ordered Mg0.5Zn1.5Ag (space group Fmmm, No. 69) by r²SCAN -> distance between nearest zinc atoms 2.49 Å, NN Mg–Zn separation 2.64 Å, distance between nearest silver atoms 2.75 Å
Cs2NpTe3 (space group Cmcm, No. 63) by r2SCAN+rVV10 -> NN Np–Te separation 2.91 Å, NN Cs–Te separation 3.86 Å
AgCu3 (space group Pmmn, No. 59) by r²SCAN -> distance between nearest copper atoms 2.50 Å, NN Cu–Ag separation 2.68 Å
Ba2Ir2NSn2 (space group C2/m, No. 12) by r²SCAN -> NN Ir–N separation 1.84 Å, NN Ir–Sn separation 2.65 Å, NN Ba–N separation 3.00 Å
Cu3Si (space group Imm2, No. 44) by r²SCAN -> NN Cu–Si separation 2.49 Å, distance between nearest copper atoms 2.50 Å
CdCeNP (space group R-3m, No. 166) by r²SCAN -> NN Ce–N separation 2.19 Å, NN Cd–P separation 2.53 Å
C7H15F6N2O2P (space group P2_1, No. 4) by r2SCAN+rVV10 -> NN H–O separation 0.97 Å, NN H–N separation 1.02 Å, NN C–H separation 1.09 Å, NN C–N separation 1.27 Å, NN C–O separation 1.34 Å, NN P–F separation 1.60 Å
TaPt2 (space group I4/mmm) by r²SCAN -> distance between nearest platinum atoms 2.73 Å, NN Ta–Pt separation 2.76 Å
FePd2Pt3 (space group Cmmm, No. 65) by r²SCAN -> NN Fe–Pt separation 2.65 Å, NN Pd–Pt separation 2.69 Å, distance between nearest palladium atoms 2.73 Å
F7LaZr (space group P2_1, No. 4) by r²SCAN -> NN Zr–F separation 2.01 Å, NN La–F separation 2.32 Å
Au4Ba3Sn4 (space group Immm, No. 71) by r²SCAN -> NN Au–Sn separation 2.73 Å, NN Ba–Au separation 3.63 Å, NN Ba–Sn separation 3.64 Å
Mo3Ta (space group Imma, No. 74) by r²SCAN -> distance between nearest molybdenum atoms 2.67 Å, NN Ta–Mo separation 2.76 Å
Pt2ZnAl2 (space group P4/mbm) by r²SCAN -> NN Pt–Al separation 2.54 Å, NN Pt–Zn separation 2.73 Å
NiPd2Pt3 (space group C2/c, No. 15) by r²SCAN -> NN Ni–Pd separation 2.68 Å, NN Pd–Pt separation 2.68 Å, NN Ni–Pt separation 2.69 Å
Be2Cs3F8 (space group R-3m, No. 166) by r²SCAN -> NN Be–F separation 1.55 Å, NN Cs–F separation 3.03 Å
Cu2Pd4Pt5 (space group C2/m, No. 12) by r²SCAN -> distance between nearest palladium atoms 2.64 Å, distance between nearest copper atoms 2.69 Å, NN Pd–Cu separation 2.70 Å, distance between nearest platinum atoms 2.70 Å
NiPtRh (space group Cmcm, No. 63) by r²SCAN -> NN Ni–Pt separation 2.58 Å, NN Ni–Rh separation 2.58 Å
Al2In2Sr3 (space group C2/m, No. 12) by r²SCAN -> distance between nearest aluminum atoms 2.60 Å, NN In–Al separation 2.80 Å, NN Sr–Al separation 3.41 Å
AlAuGdLi (space group F-43m, No. 216) by r²SCAN -> NN Gd–Au separation 2.91 Å, NN Li–Al separation 2.91 Å, NN Li–Gd separation 2.91 Å
LaMn2O12Sr3W2 (space group P1, No. 1) by r2SCAN+U -> NN W–O separation 1.90 Å, NN Mn–O separation 2.09 Å, NN La–O separation 2.38 Å, NN Sr–O separation 2.48 Å
Cs2TeO2F4 (space group C2/m) by r²SCAN -> NN Te–O separation 1.80 Å, NN Te–F separation 1.96 Å, NN Cs–O separation 3.14 Å
Ca2Cu4AsP3 (space group P-4m2) by r²SCAN -> NN Cu–P separation 2.28 Å, NN Cu–As separation 2.43 Å, NN Ca–P separation 3.04 Å
AlRh7 (space group Fm-3m, No. 225) by r²SCAN -> NN Rh–Al separation 2.68 Å, distance between nearest rhodium atoms 2.68 Å
Al4AmO12Pr3 (space group C2, No. 5) by r²SCAN -> NN Al–O separation 1.89 Å, NN Am–O separation 2.40 Å, NN Pr–O separation 2.42 Å
CoNi2 (space group Pm) by r²SCAN -> distance between nearest cobalt atoms 2.43 Å, NN Co–Ni separation 2.45 Å, distance between nearest nickel atoms 2.45 Å
PoS6Sn2 (space group P-31m, No. 162) by r2SCAN+rVV10 -> NN Sn–S separation 2.58 Å, NN Po–S separation 2.73 Å
BaPm2F8 (space group C2/m) by r²SCAN -> NN Pm–F separation 2.31 Å, NN Ba–F separation 2.70 Å
C6H24Cl6N3Sb (space group P-1, No. 2) by r2SCAN+rVV10 -> NN N–H separation 1.03 Å, NN H–C separation 1.09 Å, NN H–Cl separation 2.17 Å, NN Sb–Cl separation 2.41 Å
Ba8InSn2 (space group C2/m, No. 12) by r²SCAN -> NN Ba–Sn separation 3.48 Å, NN Ba–In separation 3.60 Å
NO5Sc6 (space group C2/m, No. 12) by r²SCAN -> NN Sc–N separation 2.17 Å, NN Sc–O separation 2.22 Å
NScSnTi (space group P-3m1, No. 164) by r²SCAN -> NN Ti–N separation 2.12 Å, NN Sc–N separation 2.21 Å, NN Ti–Sn separation 2.96 Å
BaPd2Sn5 (space group Immm, No. 71) by r²SCAN -> NN Pd–Sn separation 2.65 Å, NN Ba–Sn separation 3.71 Å